First-principles data

Task: estimate the LAK on r²SCAN geometries result for the 4H polytype of SiC (P6₃mc) with titanium substituted for 2.78% of its carbon atoms (1.3×10²¹ dopants per cm³) (ordered neutral k-site dopants, 4 Si neighbors, undoped-host lattice (r2SCAN), site sym. m, w/o SOC) (remark: not checked against measurements).
Answer: calculated mean energy of the third-lowest impurity band in the gap (above the valence band edge) 2.02 eV, calculated bottom of the third-lowest impurity band in the gap (above the valence band edge) 1.82 eV, calculated top of the third-lowest impurity band in the gap (above the valence band edge) 2.13 eV, filling of the third-lowest impurity band in the gap 100 %, share on Ti of the third-lowest impurity band in the gap 48 % and share on Ti's neighbors of the third-lowest impurity band in the gap 24 %